Calculated properties

the reaction AlBr2* → AlBr* + Br* on Al-terminated D023-ZrAl3(110); rev-vdW-DF2; Al-Br distance in the transition state (breaking bond): 3.03 Å; magnitude of the transition state's imaginary frequency (rigid slab): 58 cm-1; net Bader charge on the adsorbate in the transition state: -0.88 e; zero-point correction to the forward barrier: -0.01 eV